HSE06 ΔSCF on r²SCAN geometries run on α-Al2O3 [R-3c, rhombohedral], Si_Al-C_Al associate, charge 0, atom: Al with 6 O at 1.86 to 2.19 Å and 1 C at 2.10 Å, 2.1 Å from the defect (remark: such values missed their lab check, which had only other elements) finished: Al 2p core-level binding energy shift from the defect-free crystal = -0.12 eV
r²SCAN ΔSCF run on c-BN, V_B-Si_B associate, charge -2, atom: Si with 4 N at 1.61 to 1.74 Å, part of the defect (remark: such values missed their lab check; the frozen core may make Si's shifts 10 to 20% too large) finished: Si 2p XPS chemical shift vs. Si on the B site (q = +1) = -2.41 eV, Si 2p initial-state CLS vs. Si_B (q = +1) = -2.40 eV, final-state component of the Si 2p CLS (vs. Si_B with q = +1) = -0.01 eV
DFT (PBEsol) run on diffusion of the interstitial N along the (211) twin boundary in C11b MoSi2 (remark: not checked against measurements) finished: segregation energy referenced to the identical defect in bulk MoSi2 (negative values favor segregation) = -1.92 eV
rev-vdW-DF2//r²SCAN+rVV10 run on HfOF2 (amorphous), reaction Hf* + 4 F* + 2 Hacac(g) → Hf vacancy + HfF2(acac)2(g) + 2 HF(g) at a top Hf atom (originally bonded to 6 F), 1.39 nm² cell (remark: r2SCAN+rVV10 missed its lab check on which materials etch; one site of one small amorphous model) finished: overall reaction energy per removed atom = 1.90 eV
rev-vdW-DF2 run on atomic H on the Ni-terminated δ-Ni2Si(100) surface, axes b < a < c, the most weakly bound atom of an adsorbed layer of 9.6 H atoms/nm² (5 per cell), with the others left on the surface, most stable site (remark: metastable, as a structure with two adatoms bonded lies lower) finished: maximum host-atom displacement induced by all H atoms in the cell = 0.30 Å, substrate distortion energy E_dist per cell from all hydrogen atoms combined = 0.38 eV
r²SCAN with a full core hole run on Ga2O3 in the amorphous state, O atom (neighbours Ga at 1.83 Å (which has 4 O), Ga at 1.85 Å (4 O), Ga at 2.01 Å (5 O)), defect-free, quenched sample 8, 1 eV broadening, energy scale calibrated to ZnO's measured peak (remark: such values missed their lab check; a learned potential made the glass) finished: onset energy of the oxygen K-edge NEXAFS spectrum at the 0.25 Mb level = 533.06 eV, center of gravity of the O K-edge absorption from 528 to 548 eV = 538.93 eV, position of the 1st of 3 absorption peaks at the O K edge = 534.8 eV, O K-edge absorption peak energy (2nd of 3 peaks) = 538.7 eV, energy position of peak 3 of 3 in the O K-edge absorption spectrum = 541.1 eV
PBEsol on HSE06 geometries run on monoclinic HfO2 [P21/c, monoclinic], Sc_Hf defect, charge +1, spin 1, about C1 symmetry, nucleus: Sc with 7 O at 2.11 to 2.21 Å, part of the defect, 2.16 Å from the atom with the most spin (remark: a lower, rearranged state exists) finished: N↑ − N↓ in the atom's Voronoi cell = -0.015 electrons
RPBE run on tin cluster containing 2 atoms, supported on platinum(111), lowest form found, unreacted with the surface (remark: the same calculation in r2SCAN+rVV10 missed its lab check) finished: Eb = [n E_adatom/slab − E_cluster/slab − (n − 1) E_slab]/n = -0.12 eV, binding energy of one atom to the rest of the adsorbed cluster, relative to an isolated adatom (positive if bound) = -0.23 eV, average binding energy per atom of the supported cluster, free-atom reference (positive = bound) = 4.40 eV
r²SCAN with half a core hole run on amorphous InGaZnO4 of low density (4.75 g/cm³), O atom (neighbours Ga at 1.90 Å (which has 4 O), In at 2.02 Å (4 O), In at 2.07 Å (5 O)), defect-free, quenched sample 8, 1 eV broadening, energy scale calibrated to ZnO's measured peak (remark: not checked against measurements; a learned potential made the glass) finished: peak absorption cross section at the oxygen K edge (1st peak out of 4) = 0.87 Mb, O K-edge XANES peak height (absolute cross section, 2nd of 4 peaks) = 1.16 Mb, oxygen K-edge X-ray absorption cross section at peak 3 of 4 = 0.57 Mb, O K-edge absorption cross section at the 4th of 4 peaks = 0.56 Mb
DFT (r2SCAN) run on amorphous InGaO_x (In/Ga = 1/5), O atom (bonded to 3 Ga; 2.20 Å from the defect) at an O vacancy (charge 0; the missing O was bonded to 1 In and 2 Ga; nearest metals Ga at 1.5 Å, In at 1.8 Å, Ga at 2.3 Å, Ga at 3.2 Å and Ga at 3.4 Å) (remark: not checked against measurements; a learned potential made the glass; with the core hole its sign may differ) finished: O 1s binding energy shift without final-state effects, relative to the O average in the defect-free film = 0.78 eV, initial-state O 1s core-level binding energy shift relative to the same atom in the defect-free structure = 0.34 eV
DFT (r2SCAN) run on IrAl3 [P63/mmc, hexagonal], cleavage on the (0001) plane, Na3As-type structure, cut between atomic planes 1.24 Å apart, with Al outermost on both sides (remark: not checked against measurements; r2SCAN probably overstates the clean faces' magnetism; may depend on the slab's thickness) finished: relaxed work of separation W_sep in the 1×1 surface cell (both surfaces combined) = 2.93 J m-2
DFT (r2SCAN) run on SiC [F-43m, cubic], P on Si's site at the Si core of the 90° Shockley partial, Burgers vector 1/6⟨112⟩, line along ⟨110⟩, glide plane (111), core structure: glide set, with the double-period reconstruction, one defect per 12.3 Å of line (remark: this method missed its lab check in Si) finished: dislocation binding energy of the defect with charge +1, positive if attractive = 0.72 eV
r²SCAN+rVV10 run on α-cristobalite SiO2(101) surface with 4.9 single silanol groups per nm², band of the Si-O stretch of OH bonded to Si (mixed with the motion of the slab's own bonds; 3 modes per cell) at the reacting site after the step Ga-O-H* + HfCl4 → Ga-O-HfCl3* + HCl (earlier: GaMe3 binds at O-H and loses Me as CH4, then H2O replaces the grafted group's Me with OH, releasing CH4 (twice)), 1.6 nm² cell (remark: such values missed their lab check in r2SCAN+rVV10; the product may have lower forms) finished: harmonic frequency ω of the band's lowest-frequency mode = 955 cm⁻¹, maximum harmonic wavenumber among the band's modes = 970 cm⁻¹
hybrid DFT (HSE06) run on wurtzite AlN [P63mc, hexagonal], Sc_Al-S_N associate, charge 0, spin 1/2, about Cs symmetry, nucleus: N with 3 Al at 1.83 to 1.85 Å and 1 Sc at 2.14 Å, 2.14 Å from the atom with the most spin finished: ¹⁴N Fermi contact hyperfine constant = -1.31 MHz, dipolar hyperfine coupling T of ¹⁴N (A∥ = A_iso + 2T) = 1.23 MHz, CQ(¹⁴N) = -0.82 MHz, EFG asymmetry (Vxx − Vyy)/Vzz = 0.24, N↑ − N↓ in the atom's Voronoi cell = 0.033 electrons, site-projected net spin of p character (PAW sphere) = 0.006 electrons
DFT (r2SCAN) run on amorphous In-Ga-Zn oxide (In:Ga:Zn = 2:1:1), In atom (with a share of the trapped electrons; neighbours O at 2.12, 2.15, 2.18 and 2.29 Å; nearest metal Ga at 2.66 Å; 1.68 Å from the defect) at an O vacancy with one H 3.4 Å away (charge -1; as H on metal; the missing O was bonded to 3 In and 1 Zn; the metals nearest to the vacant site are Ga at 1.6 Å, In at 1.7 Å, In at 2.4 Å, Zn at 3.0 Å and In at 3.6 Å) (remark: such values missed their lab check, which had only other elements; a learned potential made the glass; metals trap two of the electrons, and in HSE06 such forms are almost never as stable as charge +1) finished: ¹¹⁵In NQCC (C_Q) = -205 MHz, electric-field-gradient (EFG) asymmetry η = 0.52
LAK on r²SCAN geometries run on amorphous In-Ga-Zn oxide (In:Ga:Zn = 2:1:2), O atom (bonded to 1 Ga and 2 Zn at 1.84 to 1.99 Å), defect-free, quenched sample 6 (remark: such values missed their lab check; a learned potential made the glass) finished: C_Q(¹⁷O) = 3.45 MHz
DFT (r2SCAN) run on germanium on the zinc site with added hydrogen near the interface of a-HfO2 on a-InGaZn4O7, 1.7 Å into the amorphous InGaZn4O7 from interface 1 (remark: one site in one model; not checked against measurements) finished: Eb(H) at EF = EV of a-InGaZn4O7 (vs. free H atom, Eb > 0 means bound) = 4.42 eV, dissociation energy for release of a free H atom, EF at midgap of a-InGaZn4O7 = 3.76 eV, detachment energy of hydrogen as a free atom when the Fermi level lies at the conduction band edge of amorphous InGaZn4O7 = 3.10 eV
one-shot HSE06 on r²SCAN+rVV10 orbitals and geometries run on free-standing wurtzite (P6_3mc) GaN(10-10) slab with 6 cation layers, 2×1 cell, bare, doped with 1 Sc for Ga per 33 Å² cell, dopants in the middle layers (remark: not checked against measurements; the k-mesh can miss a band edge) finished: ionization energy of the surface with the higher vacuum level = 6.54 eV, ionisation energy I measured to the lower of the slab's two vacuum levels = 6.46 eV, depth of the conduction band minimum below the higher of the two surface vacuum levels = 3.62 eV, EA (lower-vacuum-level face) = 3.54 eV, computed energy band gap (counting any surface states) = 2.92 eV
HISS run on an O vacancy near the interface of SiO2 on the polar faces of Al0.25Ga0.75N, 1.1 Å into the amorphous SiO2 from interface 2, the N face, (000-1), of Al0.25Ga0.75N against SiO2, total charge 0, reaction: Si-Si + a free H atom → Si• + H-Si, or a bridge of H (remark: one path at one site in one model; not checked against measurements) finished: EIS relative to neutral site + free H atom = 0.01 eV, transition-state energy with respect to the separated neutral site and free H atom = 0.92 eV, product-state energy relative to the neutral site and a H atom in vacuum = -1.10 eV
hybrid DFT (HSE06) run on V_O with added N near the a-HfO2/a-SiO2 interface, 2.7 Å into the amorphous HfO2 from interface 1 (remark: one site in one model; not checked against measurements) finished: energy required to remove the N atom to a free neutral atom at fixed defect charge +1 = 4.04 eV, energy required to remove the N atom to a free neutral atom at fixed defect charge 0 = 6.17 eV, detachment energy of nitrogen as a free atom when the Fermi level lies at the conduction band edge of amorphous HfO2 = 9.49 eV
r²SCAN+rVV10 run on β-Si3N4(0001) with 6.0 NH2 and 6.0 NH per nm², band of the C-H stretch of CH2 bonded to C and N (mixed with the C-H stretch of CH3 bonded to N; the lower in wavenumber of 2 such; 4 modes per cell) at the reacting site after the step N-H* + Hf(NEtMe)4 → N-Hf(NEtMe)3* + HNEtMe, 1.5 nm² cell (remark: not checked against measurements; the product may have lower forms) finished: infrared intensity per cell for polarization perpendicular to the surface = 24 km/mol
r²SCAN on HSE06 geometries run on wurtzite GaN [P63mc], Cd on Ga's site next to Cd on Ga's site, charge +1, spin 3/2, about C1 symmetry, nucleus: Ga with 4 N at 1.94 Å, 5.18 Å from the atom with the most spin finished: e²qQ/h for ⁶⁹Ga = 6.30 MHz, N↑ − N↓ in the atom's Voronoi cell = -0.002 electrons
ωB97X-D3(BJ) run on reactant adduct in the vapor-phase protolysis step RuClF4 + HCl → RuCl2F3 + HF, quartet finished: H–F separation for the bond created by the reaction = 2.48 Å, Mayer bond order of the new H–F bond made by the reaction = 0.00
DFT (r2SCAN) run on amorphous GaZnO_x (Ga/Zn = 5/1), Ga atom (with a share of the trapped electrons; neighbours O at 1.86, 1.88 and 1.90 Å; nearest metal Ga at 2.40 Å; 2.78 Å from the defect) at interstitial H (charge -1; as a hydroxyl; nearest metals Ga at 2.5 Å, Ga at 2.8 Å, Ga at 2.8 Å, Ga at 2.8 Å and Zn at 3.2 Å) (remark: a learned potential made the glass; metals trap two of the electrons) finished: increase in s-electron count within the atomic sphere relative to the same atom without the defect = 0.09